Calculated properties

compound & symmetry & case & theory & remark & change in relaxed cleavage energy per yttrium atom (energy of segregation from the crystal to the cleaved surface, negative means embrittlement) [eV] & relative shift of the relaxed separation work from the pure-crystal value [%] \\
\hline
Mo & Im$\bar{3}$m, no. 229 & cleavage fracture on a (100) plane decorated with Y_Mo substitutional defects, Γ_Y = 2.52 nm⁻² (1 per 4 primitive 2D cells), cell charge q = 0, cleaved between atomic planes spaced by 1.58 Å & r2SCAN+rVV10 on r2SCAN geometries & the same calculation in r2SCAN missed its lab check; r2SCAN probably overstates the clean faces' magnetism & -3.55 & -19.1 \\